Simulation summary

gaseous Ni(NH3), name: amminenickel / B2GP-PLYP-D3(BJ)//ωB97X-D3(BJ) (remark: not checked against measurements; a ground state's spin is unsure; not a one-electron transition, so may not be a spectrum's first strong band) / IE_v: 5.70 eV / E(neutral) − E(anion) with both at the neutral equilibrium geometry: 0.31 eV